DFT results

When W4C3 (Cmmm) (cell parameters taken from V4C3) is calculated with DFT-r2SCAN, the resistivity at 300 K is 25.2 μΩ cm.